Calculated properties

Compound & Space group & Functional & Density of states within about 0.4 eV of the Fermi level [states/eV per atom] \\
\hline
ordered Hf$_{0.5}$Zr$_{0.25}$Ti$_{0.25}$PdGe$_2$ & I4mm & vdW-DF & 0.560 \\
Al$_6$NiCo$_5$ & P2/m & DFT (PBEsol) & 0.544 \\